Simulation summary

Rb2CuVS4 [Fddd], (010) surface, 16.6 Å film / HSE / EA 3.27 eV
RbScO2 [I-42d], (110) surface, 8.4 Å film / HSE / EA 1.24 eV
CsBaIrH6 [F-43m], (110) surface, 11.7 Å film / r²SCAN / EA 1.17 eV
Mg2SSe [I-42d], (110) surface, 6.1 Å film / GGA-PBEsol / EA 3.22 eV
Pb2SSe [#129], (101)-oriented surface, film 12.3 angstroms in thickness / TASK / EA 2.95 eV
Pb2CsF5 [#139], (100)-oriented surface, film 11.8 angstroms in thickness / r2SCAN+rVV10 (remark: doubtful: the cell's symmetry or starting geometry may have kept it from a lower structure) / EA 1.51 eV
corundum-type gallium sesquioxide, (0001)-oriented surface, film 9.0 angstroms in thickness / HSE06@PBE / EA 3.45 eV [observed: Ga2O3 (C2/m): electron affinity 4 eV]
dipotassium cyanamide [#12], (100)-oriented surface, film 10.9 angstroms in thickness / HISS / EA 0.95 eV
Zn4CdSe4Te [#44], (010)-oriented surface, film 6.2 angstroms in thickness / EV93 / EA 3.29 eV
Sr5N2S2 [#12], (010)-oriented surface, film 9.7 angstroms in thickness / HSE / EA 1.96 eV
cobalt phosphoselenide [#29], (100)-oriented surface, film 11.0 angstroms in thickness / GGA-PBEsol / EA 4.88 eV
bismuth diselenide [#12], sheet, 1-layer slab / HSE06+D3 / EA 4.02 eV
SrBiO3, (11-20) film, about 12 Å thick (on the ordered crystal's own axes), with Se for the outermost O / GGA-PBEsol / EA 5.27 eV
BeTlCl3 [C2/m], (110) surface, 6.8 Å film / vdW-DF2 / EA 3.10 eV
PtSnTiS6 [#146], sheet, 1-layer slab / rVV10 (remark: doubtful) / EA 5.74 eV
SnHf2S4Se2 [#8], sheet, 1-layer slab / rev-vdW-DF2 (remark: doubtful) / EA 5.57 eV
NiAs-type BaO [P63/mmc], (11-20) surface, 15.0 Å film / SCAN+rVV10 / EA 0.76 eV [observed: BaO (Fm-3m): electron affinity 0.57 eV]
Ag3Te [#221], (311)-oriented surface, film 7.7 angstroms in thickness / r²SCAN / EA 4.90 eV
BaGeOsO6 [#149], (11-20)-oriented surface, film 5.2 angstroms in thickness / HSE / EA 3.28 eV
Sn4GeSe10 [C2/m], sheet, 1 layer / HSE03 / EA 5.31 eV
Bi2AlGa [#122], (110)-oriented surface, film 4.5 angstroms in thickness / DFT-LDA / EA 3.68 eV
Al2MgGeN4 [#121], (100)-oriented surface, film 11.3 angstroms in thickness / DFT-LDA / EA 6.11 eV
vacancy-ordered double perovskite Rb2ZrCl6 [Fm-3m], (111) surface, 11.7 Å film / HSE / EA 2.81 eV
HgCd4SSe4 [#44], (100)-oriented surface, film 8.6 angstroms in thickness / HISS / EA 4.20 eV
VZnAgO4, (100) film, with a thickness of about 8 Å / OFR2 / EA 4.60 eV
Al2In3P5 [#5], (100)-oriented surface, film 9.0 angstroms in thickness / MS0 / EA 4.40 eV
Hg3STe2 [#44], (010)-oriented surface, film 13.4 angstroms in thickness / DFT-LDA / EA 5.01 eV
WMoTe4 [Cmm2], sheet, 1 layer / MS1 / EA 3.78 eV
Pb2SrTe3 [#164], (11-20)-oriented surface, film 6.9 angstroms in thickness / HLE16 / EA 4.18 eV
CdPb3S4 [#44], (100)-oriented surface, film 4.1 angstroms in thickness / GGA-PBEsol / EA 2.91 eV
Zn2SeTe [#8], (010)-oriented surface, film 4.1 angstroms in thickness / HSE / EA 2.85 eV
LaOAt, S substituting for O in a sheet, 1 in 8 / r²SCAN / EA 2.84 eV